VPtO2 (Pm, no. 6) was studied in r2SCAN+U, where its formation energy from the elements equals -1.75 eV atom⁻¹.

Within r2SCAN+rVV10, Mo4MnCoNiB7N7Se2S6Cl6 (P-3, no. 147) is found to have a formation energy from the elements of -1.19 eV atom⁻¹.

Within r²SCAN, B20 cobalt monosilicide is found to have a formation energy from the elements of -0.47 eV atom⁻¹. Experiment gives it a formation enthalpy of -0.52039 eV/atom.

Fe5ZrO8 (R3m) was studied in HSE, where its formation energy from the elements equals -2.02 eV atom⁻¹.

NbAl2C3 (P-3m1) was studied in r2SCAN+rVV10, where its formation energy from the elements equals -0.19 eV atom⁻¹.

Within r²SCAN, Cu2ScAlO4 (C2/m) is found to have a formation energy from the elements of -2.38 eV atom⁻¹.

V3TaAl4B2O16 (P2/m, no. 10) was studied in HSE, where its formation energy from the elements equals -2.86 eV atom⁻¹.

Within r²SCAN, AgPtPd2Ni2 (P4/mmm, no. 123) is found to have a formation energy from the elements of -0.05 eV atom⁻¹.

ZnCu (P2_13, no. 198) was studied in r²SCAN, where its formation energy from the elements equals -0.05 eV atom⁻¹. When ZnCu (β′, Pm-3m) is measured, the formation enthalpy is -23.45 kJ/mol, or -0.1215 eV/atom (298 K).

Within r2SCAN+rVV10, NbBi3O5 (P-1, no. 2) is found to have a formation energy from the elements of -1.78 eV atom⁻¹.

Al2SiO5 (P4_2/mnm, no. 136) was studied in r²SCAN, where its formation energy from the elements equals -2.98 eV atom⁻¹. As measured, Al2SiO5 (sillimanite, Pnma) has a formation enthalpy of -2586.1 kJ/mol, or -3.3504 eV/atom (298 K, assessed for consistency with phase equilibria).

Pt4Ta3C (P2_1/m, no. 11) was studied in r²SCAN, where its formation energy from the elements equals -0.73 eV atom⁻¹.

VMn2Si (Fm-3m, no. 225) was studied in r²SCAN, where its formation energy from the elements equals -0.40 eV atom⁻¹.

Within r2SCAN+U+rVV10, FeO(OH)·H2O (P1, no. 1) is found to have a formation energy from the elements of -1.21 eV atom⁻¹. Measurements on Fe(OH)3 (amorphous) find a formation enthalpy of -196.7 kcal/mol (298 K).

SmAlSF4 (P21/c) was studied in r2SCAN+rVV10, where its formation energy from the elements equals -3.63 eV atom⁻¹.

Within r2SCAN+rVV10, IrTh2H3O2 (Immm, no. 71) is found to have a formation energy from the elements of -1.91 eV atom⁻¹.

Fe2Mg2Se5 (P2/c, no. 13) was studied in r2SCAN+rVV10, where its formation energy from the elements equals -0.81 eV atom⁻¹.

Within HSE, Ti2MnO6 (I4_1/amd, no. 141) is found to have a formation energy from the elements of -2.65 eV atom⁻¹.

Within r2SCAN+U, trivanadium pentoxide (V3O5) (P-1, no. 2) is found to have a formation energy from the elements of -2.52 eV atom⁻¹. Experimentally, V3O5 (P2/c) has a formation enthalpy of -1933 kJ/mol, or -2.5043 eV/atom (298 K).

Bi2Sb3P3 (R3m, no. 160) was studied in r2SCAN+rVV10, where its formation energy from the elements equals 0.09 eV atom⁻¹.

Within r2SCANh, InMnF3 (P2_13, no. 198) is found to have a formation energy from the elements of -2.48 eV atom⁻¹.

nickeline (NiAs) (P63/mmc) was studied in r²SCAN, where its formation energy from the elements equals -0.29 eV atom⁻¹. Experiment gives NiAs (P63/mmc) a formation enthalpy of -0.373 eV/atom (hexagonal, 298 K).

In2Pt2Te5 (P-3m1, no. 164) was studied in r2SCAN+rVV10, where its formation energy from the elements equals -0.41 eV atom⁻¹.

GeTaWS7 (P1, no. 1) was studied in r2SCAN+rVV10, where its formation energy from the elements equals -0.70 eV atom⁻¹.

Within r²SCAN, AlInCu2Se2S2 (P1, no. 1) is found to have a formation energy from the elements of -0.72 eV atom⁻¹.

MnSb2Se5 (P3, no. 143) was studied in r2SCAN+rVV10, where its formation energy from the elements equals -0.40 eV atom⁻¹.

Within r²SCAN, Al2CoSi (C2/m, no. 12) is found to have a formation energy from the elements of -0.28 eV atom⁻¹.

SnS3 (P21/m) was studied in r2SCAN+rVV10, where its formation energy from the elements equals -0.36 eV atom⁻¹.

sulfur monoxide (SO) (P2_1, no. 4) was studied in r2SCAN+rVV10, where its formation energy from the elements equals -0.79 eV atom⁻¹.

Al2B (P-3m1) was studied in r²SCAN, where its formation energy from the elements equals 0.02 eV atom⁻¹.

Within r²SCAN, VTi2Ca3N6 (P2_1/m, no. 11) (ISPIN = 1) is found to have a formation energy from the elements of -1.53 eV atom⁻¹.

Bi3InZn3 (P3m1, no. 156) was studied in r2SCAN+rVV10, where its formation energy from the elements equals 0.15 eV atom⁻¹.